Calculated properties

MnP4O11 (No. 14) by r2SCAN+U → average partial charge on manganese by Bader partitioning 1.68 e, average partial charge on phosphorus by Bader partitioning 3.88 e, average partial charge on oxygen by Bader partitioning -1.56 e
Rh2Pt4Cu3 intermetallic (No. 12) by r2SCAN → density of states at the Fermi energy including spin-orbit interaction 1.11 per eV per atom, SOC-corrected cohesive energy 4.80 eV atom⁻¹
Mg2Cu2In intermetallic (No. 127) by r2SCAN → absorption cross section per particle volume (C_abs/V) for a small sphere immersed in water, 400 to 700 nm 10 μm²/μm³, absorption cross section per particle volume (C_abs/V) for a small sphere immersed in water, 700 to 1350 nm 1.7 μm²/μm³
MgNpO4 (magnesium neptunium oxide) (No. 65) by r2SCAN → E_above_hull 0.0 meV per atom, cohesive energy 5.94 eV atom⁻¹, ρ_calc 7.29 g/cc, spin-orbit-corrected formation energy per atom -3.078 eV atom⁻¹
LaAc2P3 (lanthanum actinium phosphide) (No. 71) by r2SCAN+rVV10 → formation energy from the elements -1.8 eV atom⁻¹
K2Ce2S5 (potassium cerium sulfide) (No. 64) by r2SCAN+rVV10 → effective mass of electrons 19.00 mₑ
Na3Ca2NbS6 (C2/m) by r2SCAN → mean atomic volume 22 Å³ per atom
BaSrCoF6 (barium strontium cobalt fluoride) (No. 163) by r2SCAN+U → elastic constant C11 88.5 GPa, elastic constant C12 54.8 GPa, elastic constant C13 46.7 GPa, elastic constant C33 49.3 GPa, elastic constant C44 29.9 GPa, elastic constant C15 7.1 GPa